Simulation summary

Within r2SCAN molecular dynamics, the recoil ejection of ZnCl from the surface of initially bare amorphous InGaZnO4, then modified (added HCl: 6.0 per nm²) (kick along the outward normal to the group ZnCl as a whole, which has 1 Zn-O and 2 Zn-Cl bonds to the surface and whose Zn lies 1.76 Å below the highest atom, 1.16 nm² cell at 0 K) (remark: not checked against measurements; may be off, as the trajectory didn't conserve energy well; a learned potential made the glass) is found to have an estimated residual outward kinetic energy of ZnCl$_{2}$ after escape, for a recoil energy of 4.814 eV of 0.14 eV.